We ran HSE06 on r²SCAN+rVV10 geometries on wurtzite ZnO with 4 Be for Zn in 16 formula units (one quasi-random cell, stress-free) (remark: not checked against measurements; the rock-salt cell is probably only metastable; the rock-salt cell is far from its ideal form; functionals give different forms of the rock-salt cell; the wurtzite cell's phonons weren't tested) and found that its energy relative to the rock-salt phase is -321.1 meV per formula unit.